hexagonal Ba3Ir(CN)3 (#176) by DFT (r2SCAN) → Ba 5p orbital occupancy per atom 5.9, normalized first moment of the occupied Ba 5p projected density of states about the VBM -13.87 eV, Ir 5d orbital occupancy per atom 7.8, normalized first moment of the occupied Ir 5d projected density of states about the VBM -3.64 eV, C 2p orbital occupancy per atom 2.8, normalized first moment of the occupied C 2p projected density of states about the VBM -5.93 eV
monoclinic C8H6FKO3 (#14) by r2SCAN+rVV10 → K 3p orbital occupancy per atom 6.0, normalized first moment of the occupied K 3p projected density of states about the VBM -11.50 eV, H 1s orbital occupancy per atom 0.7, normalized first moment of the occupied H 1s projected density of states about the VBM -5.75 eV, C 2p orbital occupancy per atom 2.6, normalized first moment of the occupied C 2p projected density of states about the VBM -5.11 eV